1. tetragonal Ru2Al3 (I4/mmm), Re replacing Ru (Re_{Ru}): PBEsol on r²SCAN geometries (remark: not checked against measurements) solution energy (against bulk Re and bulk Ru) 1.79 eV
2. nitrided SiO2 on (110) silicon, O atom (bonded to 2 Si at 1.62 Å with an angle of 128°; 3.1 Å from the defect's centre; 2.1 Å into the amorphous SiO2 from the interface) at an N dangling bond (backed by two Si) with O in place of the N (charge 0; 0.1 Å into the amorphous SiO2 from the interface) in a stack: r²SCAN ΔSCF on HSE06 geometries (remark: atoms' shifts narrowly missed their lab check; one small model of the interface) core-level O 1s binding-energy shift (relative to the mean line inside the amorphous SiO2 without the defect) -0.32 eV
3. bare rutile TiO2(110), ordered monolayer of the thiol C11H25NS (R-SH → RS* + H*, R = 11-aminoundecyl, H* on a surface anion): BEEF-vdW on rev-vdW-DF2 geometries (remark: this kind of calculation missed its lab check; sensitive to the slab's thickness; at one density or more, not every molecule is bonded to the surface; at one density or more, protons moved, so the layer isn't quite the equation's product) packing density with the lowest energy per molecule (out of 2.61, 3.49 and 5.23) 2.61 molecules/nm²
4. the gas-phase abstraction Al(CH3CH(CH3)O)(CH3)2 + H → Al(CH3CH(CH3)O)(CH2)(CH3) + H2: r²SCAN-D4//ωB97X-D3(BJ) reaction enthalpy at 298 K -31.4 kJ/mol
5. amorphous HfO2 on monolayer WSe2, O atom (bonded to 3 Hf at 1.96 to 2.24 Å; 1.9 Å from the defect's centre; 3.8 Å into the amorphous HfO2 from the interface) at an O vacancy (charge +2; 4.2 Å into the amorphous HfO2 from the interface) in a stack: r²SCAN ΔSCF on HSE06+D3(BJ) geometries (remark: atoms' shifts narrowly missed their lab check; one small model of the interface; atoms move off their sites) core-level O 1s binding-energy shift (relative to the same atom without the defect) 0.86 eV
6. hexagonal Ti2AlN (P6_3/mmc), Ge replacing Al (Ge_{Al}): r²SCAN Bader charge of Ge -1.51 e, magnetic moment of Ge 0 μB, relaxation volume -2.3 Å³, shortest Ge-Ti distance 2.79 Å, shortest Ge-Al distance 3.02 Å
7. WO2Cl2 + SiH(CH3)3 → WH(O)2Cl + SiCl(CH3)3 (gas-phase ligand exchange): PBE0-D3(BJ)//ωB97X-D3(BJ) (remark: not checked against measurements) reaction enthalpy at 298 K 15.5 kJ/mol
8. gallium(III) arsenide, Ta interstitial (Ta_{i}), charge state +2, 3 unpaired electrons, free-carrier scattering neglected, defect concentration 1 × 10²⁰ cm⁻³: PBEsol (partly with r²SCAN force constants) + T-matrix and Boltzmann transport (remark: the same calculation in r2SCAN missed its lab check on dopants that give free carriers; the defect's scattering is probably a little low; leaves out scattering by the defect's spin or reorientation) reduction of the lattice thermal conductivity at 300 K 49 %, added thermal resistivity at 300 K 27 m K/kW
9. bixbyite In2O3 (Ia-3), Os on In's site, charge +2, spin 3/2, on the In site with 6 O at a mean 2.18 Å, about S6 symmetry, nucleus: Os with 6 O at 1.97 to 1.98 Å, part of the defect and with the most spin: HSE net spin on the atom (in its Voronoi cell) 2.131 electrons, net s spin on the atom (in its PAW sphere) 0.127 electrons, net p spin on the atom (in its PAW sphere) 0.017 electrons, net d spin on the atom (in its PAW sphere) 2.142 electrons, net f spin on the atom (in its PAW sphere) -0.020 electrons
10. ZrO2 in the tetragonal P42/nmc phase with 3.12% silicon and 3.12% titanium substitution on the cation sublattice, σ = 0, single SQS configuration, Zr30SiTiO64: r²SCAN+rVV10 (remark: this method missed its lab check; the polar phase is strongly distorted) energy relative to the polar Pca21 phase -16.6 meV per formula unit
11. bare Mo(110), C atom (bonded to 3 H and C; C-C 1.52 Å) of intact adsorbed Hf(OEt)4, coverage 0.65 per nm²: r²SCAN on r²SCAN+rVV10 geometries Bader charge of C (ground state) 0.05 e
12. 4H-silicon carbide (P6_3mc), Si–H complex (Si_{C}–H_{i}), h configuration on the C sublattice, M(q = +1) = 0 μ_B, M(q = 0) = 1 μ_B, with the q = +1 state metastable: HSE (remark: one charge is never the lowest (negative U); such values missed their lab check) relaxation energy (charge +1, from the geometry of charge 0) 0.91 eV